Crystal	Space group	Method	Result
ErPtF7	P21/c	DFT (r2SCAN)	hole mass 13° off the bc-plane normal 4.8 m_0; hole eff. mass (b direction) 9.2 m_0; valence-band hole effective mass at an angle of 13° to c 12 m_0
BaVN2	Cmce	DFT (r2SCAN)	hole eff. mass (b direction) 1.5 m_0; m_h* (∥ a) 1.7 m_0; effective hole mass along the crystallographic c axis 2.3 m_0
KAgB2Br8	R-3	r2SCAN+rVV10	hole effective mass in the ab plane 2.0 m_0; effective hole mass along the crystallographic c axis 9.1 m_0
BiScS2	P1	r2SCAN+rVV10	m_h* (∥ a) 0.090 m_0; hole effective mass m_h* at 9° to the [01−1] axis 1.9 m_0; hole effective mass m_h* at 7° to the [011] axis 3.1 m_0
CsPuNbO6	Imma	DFT (r2SCAN)	hole eff. mass (b direction) 2.2 m_0; m_h* (∥ a) 8.4 m_0
FeCr2V3(PO4)6	P1	r2SCAN+U	hole effective mass m_h* at 15° to the [01−1] axis 10 m_0; hole effective mass m_h* at 15° to the [1−10] axis 21 m_0
C24H22K2O12P4	P-1	r2SCAN+rVV10	hole effective mass m_h* at 5° to the [1−10] axis 7.2 m_0
C13H9Cl2NO3S	P-1	r2SCAN+rVV10	m_h* (4° from b) 9.0 m_0; m_h* (∥ a) 12 m_0
RbAgTeCl6	P312	r2SCAN+rVV10	hole effective mass in the ab plane 13 m_0; effective hole mass along the crystallographic c axis 23 m_0
Ac2Hg3O6	C2/m	DFT (r2SCAN)	valence-band hole effective mass at an angle of 2° to c 1.3 m_0; hole eff. mass (b direction) 2.1 m_0; hole mass 2° off the bc-plane normal 12 m_0
CuScS2	C2/m	DFT (r2SCAN)	hole effective mass m_h* at 21° to the [101] axis 0.60 m_0; valence-band hole effective mass at an angle of 21° to c 0.94 m_0; hole eff. mass (b direction) 1.3 m_0
RbK2Zn2F7	I4/mmm	DFT (r2SCAN)	hole effective mass in the ab plane 1.1 m_0
Zr2ON2	P1	DFT (r2SCAN)	hole effective mass m_h* at 4° to the [101] axis 1.0 m_0; hole effective mass m_h* at 11° to the [011] axis 1.8 m_0; hole effective mass m_h* at 11° to the [110] axis 5.1 m_0
Ca3TeSe2	Immm	r2SCAN+rVV10	m_h* (∥ a) 0.25 m_0; effective hole mass along the crystallographic c axis 0.88 m_0; hole eff. mass (b direction) 1.1 m_0
neptunium tetrachloride	I41/amd	r2SCAN+rVV10	hole effective mass in the ab plane 8.4 m_0; effective hole mass along the crystallographic c axis 7.3 m_0
C19H15BrN2O	P-1	r2SCAN+rVV10	hole effective mass m_h* at 7° to the [1−11] axis 2.6 m_0; hole effective mass m_h* at 23° to the [11−1] axis 8.3 m_0; hole effective mass m_h* at 17° to the [011] axis 17 m_0